Computed values

* Sc₂Te₃ [C2/m, No. 12], start: HSE06: G0W0@HSE06 with spin-orbit coupling classification margin from one-shot GW 0.84 eV, E_inv (G0W0, negative for inverted bands) 0.84 eV
* AuAt [F4̄3m, No. 216], start: HSE06: G0W0@HSE06 with spin-orbit coupling classification margin from one-shot GW 1.29 eV, E_inv (G0W0, negative for inverted bands) -1.29 eV
* Hg2TeS [I-42d], start: r²SCAN: G0W0's levels and their symmetry (from r²SCAN, with HSE06's spin-orbit coupling) classification margin from one-shot GW 0.16 eV, E_inv (G0W0, negative for inverted bands) -0.36 eV
* SrGe2S2 [P-3m1], start: HSE06: G0W0@HSE06 with spin-orbit coupling classification margin from one-shot GW 0.16 eV, E_inv (G0W0, negative for inverted bands) -0.19 eV
* PdFeP₆ [C2/m, No. 12], start: HSE06: G0W0@HSE06 with spin-orbit coupling classification margin from one-shot GW 0.04 eV, E_inv (G0W0, negative for inverted bands) -0.04 eV
* ZnPo [F4̄3m, No. 216], start: HSE06: G0W0@HSE06 with spin-orbit coupling classification margin from one-shot GW 0.16 eV, E_inv (G0W0, negative for inverted bands) -0.16 eV